Crystal & Functional & Remark & Result \\
\hline
phosphorus incorporated at one Al lattice site 2.9 Å beneath the NiAl(100) surface (Al-terminated) & RPBE on rescaled rev-vdW-DF2 geometries & the same calculation in rev-vdW-DF2 missed its lab check on pure metals; the clean slab may be magnetic & substitution energy (P taken from gaseous PH3 minus 3/2 H2, Al returned to solid Al) 1.45 eV \\
decomposition step of surface-bound cyclic C(CCHO)CCHCHCH to cyclic C(CCO)CCHCHCH plus adsorbed H on Rh(211) & harmonic transition-state theory on optB88-vdW//rev-vdW-DF2 & the same calculation in rev-vdW-DF2 missed its lab check on barriers & log10 of the forward rate constant in s⁻¹ (200 °C) 6.9; log10 of the forward rate constant in s⁻¹ (300 °C) 8.1; log10 of the forward rate constant in s⁻¹ (400 °C) 8.9; log10 of the backward rate constant in s⁻¹ (300 °C, per site at unit coverages) 5.9 \\